DFT results

trigonal InGaP2 [No. 156], neutral P vacancy (next to 3 Ga and 1 In), 36-atom cell
functional: HSE06 hybrid DFT
theoretical widest gap near the Fermi level: 0.720 eV
theoretical gap between filled and empty levels: 0.000 eV
largest spin moment on one atom: 0.059 μB
measured: undoped Ga0.5In0.5P (alloy, F-43m): band gap 1.9 eV (298 K, direct, random alloy (disordered Ga/In))